{"compound": "CH3CH2C adsorbed on Si-terminated C49-TiSi2(021) (axes a < c < b)", "method": "rev-vdW-DF2", "minimum bond length from adsorbed-species carbon to surface silicon [Å]": 1.85, "minimum bond length from adsorbed-species carbon to surface titanium [Å]": 2.40, "maximum C-C bond length within the adsorbate [Å]": 1.56, "longest carbon-hydrogen bond length in the adsorbate [Å]": 1.11}
{"compound": "COH adsorbed on Si-terminated hexagonal MoSi2(10-11)", "method": "rev-vdW-DF2", "minimum bond length from adsorbed-species carbon to surface silicon [Å]": 1.91, "minimum bond length from adsorbed-species carbon to surface molybdenum [Å]": 2.06, "intra-adsorbate C–O bond length [Å]": 1.33, "intra-adsorbate O–H bond length [Å]": 0.98}
{"compound": "CNH on the silicon-terminated PtSi(011) surface, Miller index referred to axes b < a < c", "method": "rev-vdW-DF2", "minimum bond length from adsorbed-species carbon to surface silicon [Å]": 1.82, "intra-adsorbate C–N bond length [Å]": 1.19, "intra-adsorbate N–H bond length [Å]": 1.02}
{"compound": "CHCHCCH adsorbate on a Ni/Si-terminated NiSi(010) slab (bulk axes b < a < c)", "method": "rev-vdW-DF2", "minimum bond length from adsorbed-species carbon to surface silicon [Å]": 1.87, "minimum bond length from adsorbed-species carbon to surface nickel [Å]": 2.21, "intra-adsorbate C–H bond length [Å]": 1.10, "maximum C-C bond length within the adsorbate [Å]": 1.46}
{"compound": "CH2C(CH2)NCHC on Si-terminated NiSi2(111)", "method": "rev-vdW-DF2", "minimum bond length from adsorbed-species carbon to surface silicon [Å]": 1.80, "minimum bond length from adsorbed-species carbon to surface nickel [Å]": 1.99, "minimum bond length from adsorbed-species nitrogen to surface silicon [Å]": 1.96, "maximum C-C bond length within the adsorbate [Å]": 1.47, "longest carbon-nitrogen bond length in the adsorbate [Å]": 1.45}
{"compound": "CH2NC on Si-terminated CoSi2(111)", "method": "rev-vdW-DF2", "minimum bond length from adsorbed-species carbon to surface silicon [Å]": 1.88, "minimum bond length from adsorbed-species carbon to surface cobalt [Å]": 1.95, "longest carbon-nitrogen bond length in the adsorbate [Å]": 1.45, "intra-adsorbate C–H bond length [Å]": 1.10}